AlP (F-43m) at a substitutional Cd doping level of 3.8×10²⁰ cm⁻³ (Al-site dopant fraction x = 1.56%), periodic array of neutral dopants, at the undoped r2SCAN lattice, site symmetry -43m / r2SCAN (remark: not checked against measurements) / mean bond distance between the cadmium atom and its first neighbours 2.521 Å / deviation of the cadmium position from the ideal site 0.00 Å / average bond length of the replaced host atom before doping 2.372 Å
SiGe (F-43m) at a substitutional Cd doping level of 7.3×10²⁰ cm⁻³ (Si-site dopant fraction x = 3.12%), ordered alloy, periodic array of neutral dopants, at the undoped r2SCAN lattice, site symmetry -43m / r2SCAN (remark: not checked against measurements) / mean bond distance between the cadmium atom and its first neighbours 2.543 Å / deviation of the cadmium position from the ideal site 0.00 Å / average bond length of the replaced host atom before doping 2.402 Å
3C-SiC (F-43m) with Cd on 3.12% of the C sites (1.5×10²¹ cm⁻³), periodic array of neutral dopants, at the undoped r2SCAN lattice, site symmetry -43m / r2SCAN (remark: not checked against measurements) / mean bond distance between the cadmium atom and its first neighbours 2.288 Å / deviation of the cadmium position from the ideal site 0.00 Å / M<sub>tot</sub> per dopant 2.17 Bohr magnetons / average bond length of the replaced host atom before doping 1.887 Å